{"compound": "wurtzite ZnO", "space_group": "P63mc", "system": "Li on Zn's site next to a vacancy of O, charge 0, spin 1/2, about Cs symmetry, nucleus: O with 4 Zn at 1.94 to 1.99 Å, 1.94 Å from the atom with the most spin, mean of 2 alike, the higher in isotropic coupling's size of 2 such", "method": "HSE06", "remark": "this charge is never the stable one", "Fermi contact hyperfine coupling a_iso of ¹⁷O [MHz]": -26.2, "uniaxial hyperfine constant b of the oxygen-17 nucleus (A∥ = a + 2b) [MHz]": -5.14, "¹⁷O CQ [MHz]": -0.72, "quadrupole asymmetry parameter": 0.16, "atomic spin population (Voronoi partitioning) [electrons]": 0.034, "atomic s spin population ρs (PAW sphere) [electrons]": 0.003}
{"compound": "pristine (110) facet of Ta", "system": "ordered monolayer of the amine C6H7N (R-NH2 → RNH2*, R = phenyl), 5.21 molecules per nm², 2 per cell", "method": "BEEF-vdW on rev-vdW-DF2 geometries", "remark": "this kind of calculation missed its lab check; such changes were mostly too negative; not every molecule is bonded to the surface", "ΔΦ [eV]": -1.37}
{"compound": "a-InZnO (In:Zn = 1:1)", "system": "Zn atom (bonded to 4 O; 3.82 Å from the defect) at an O vacancy (charge 0; the missing O was bonded to 4 In; nearest metals In at 1.4 Å, In at 2.0 Å, In at 2.4 Å, In at 2.5 Å and Zn at 3.3 Å)", "method": "r2SCAN", "remark": "not checked against measurements; a learned potential made the glass; with the core hole its sign may differ", "Zn 1s binding energy shift in the initial-state approximation, relative to the Zn mean in the pristine film [eV]": 0.17, "Zn 1s binding energy shift in the initial-state approximation, relative to the same atom without the defect [eV]": -0.01}
{"compound": "β-Si3N4(0001) with 6.0 NH2 and 6.0 NH per nm² after 6.0 NH2 per nm² were exchanged for Cl", "system": "one impact of a neutral 50 eV Ar atom, incident along the normal, aimed at a point 0.1 Å from the highest Si atom, on a line that passes 1.00 Å from Cl 1.7 Å above the top and 0.10 Å from Si 0.1 Å below the top, slab at 0 K, at the moment of the greatest force on the projectile", "method": "r2SCAN+rVV10 on r2SCAN geometries", "remark": "not checked against measurements; one trajectory, not a mean", "E_pot relative to the resting slab plus the isolated projectile [eV]": 16.04}
{"compound": "pristine (111) facet of Rh", "system": "ordered monolayer of the phosphonic acid C18H39O3P (R-PO(OH)2 → RPO3* + H2, R = octadecyl), 4.02 molecules per nm², 1 per cell", "method": "optB88-vdW on rev-vdW-DF2 geometries", "remark": "not checked against measurements", "energy of reaction per attached molecule starting from the unfunctionalised substrate and the gas (negative if downhill) [eV]": -3.01}
{"compound": "amorphous In-Ga-Zn oxide (In:Ga:Zn = 1:3:2)", "system": "Ga atom (bonded to 4 O; 2.78 Å from the defect) at interstitial H (charge +1; as a hydroxyl; nearest metals Zn at 2.3 Å, In at 2.6 Å, Ga at 2.8 Å, Zn at 2.9 Å and Ga at 2.9 Å)", "method": "LAK on r2SCAN geometries", "remark": "such values missed their lab check; a learned potential made the glass; includes a lasting rearrangement of the glass", "⁷¹Ga quadrupole coupling constant (C_Q) [MHz]": 12.8}
{"compound": "hafnon (hafnium silicate)", "system": "yttrium at the hafnium position paired with aluminum at the silicon position, charge -1, spin 1/2, about Cs symmetry, nucleus: Hf with 8 O at 2.09 to 2.26 Å, 2.26 Å from the atom with the most spin", "method": "PBEsol on HSE06 geometries", "remark": "the isotropic part lacks core polarization", "isotropic component of the ¹⁷⁷Hf hyperfine tensor [MHz]": -10.2, "¹⁷⁷Hf anisotropic hyperfine parameter b (A∥ = a + 2b) [MHz]": -0.43}
{"compound": "HCOOH* → HCOO* + H* on acac-precovered Ir(111) (1.9 acac/nm²)", "system": "1.61 nm² cell, acac: acetylacetonate", "method": "r2SCAN+rVV10//rev-vdW-DF2", "remark": "not checked against measurements", "energy of reaction with all species adsorbed separately [eV]": -0.84}